Computed values

At the r2SCAN ΔSCF on r2SCAN+rVV10 geometries level, a surface Hf atom (bonded to 6 O; 2.3 Å below the adsorbate-free surface's top heavy atom) beside intact adsorbed Hf(NMe2)4 on hydroxylated m-HfO2(-111) with 2.3 terminal OH, 2.3 bridging OH and 2.3 H2O per nm² (surface coverage 0.76 nm⁻²) (remark: its lab check passed, but had no case like this; its calibration, in a metal, may not carry over; at best metastable, as a reacted form is lower; a bond of the surface opens; less sure for a transition metal in a compound) shows a core-level Hf 4f7/2 binding energy (from the vacuum level of the adsorbate-free surface, calibrated to one measured line) of 20.91 eV.